Calculated properties

Ti4WC5 in R-3m, +2% uniaxial strain along [0001]
functional: GGA-PBE
computed VBM–CBM gap: 0.0 eV

Hf<sub>2</sub>TiGeO<sub>8</sub> in P2
functional: revTPSS
computed smallest direct gap: 3.214 eV